Calculated properties

formula & symmetry & case & theory & aluminum-27 nuclear quadrupole coupling eQV_zz/h [MHz] & net spin within the atom's Voronoi cell [electrons] \\
\hline
wurtzite AlN & P63mc & Zn on Al's site, charge +1, spin 1, about Cs symmetry, nucleus: Al with 4 N at 1.87 to 1.93 Å, 1.93 Å from the atom with the most spin & DD-PBE0 on HSE06 geometries & 6.87 & 0.000 \\
theta-Al2O3 & C2/m & vacancy of Al next to interstitial H, charge -1, spin 1/2, on the Al site with 4 O at a mean 1.77 Å, about Cs symmetry, nucleus: Al with 6 O at 1.87 to 1.97 Å, part of the defect, 3.56 Å from the atom with the most spin & DD-PBE0 on HSE06 geometries & 6.30 & 0.000 \\